LiCuAl₂S₄ (I-4, tetragonal) was studied in PET-OMat-S (machine-learned potential), where its shear modulus (Hill average) equals 29.26 GPa, its Young's modulus (Hill average) equals 76.03 GPa, its elastic constant C11 equals 87.52 GPa, its elastic constant C12 equals 47.81 GPa, its elastic constant C13 equals 52.08 GPa and its elastic constant C33 equals 89.10 GPa.
Y4C2SeS (R3m) (1 + 1 superlattice) was studied in DFT-PBEsol, where its formation energy equals -1.2 eV/atom.
SrPd2Al (Pmmn) was studied in DFT-PBEsol, where its density of states within about 0.4 eV of the Fermi level equals 0.377 states/eV per atom.
VGeO₂ (R-3m, rhombohedral) was studied in PET-OMat-S (machine-learned potential), where its volume equals 13 Å³/atom.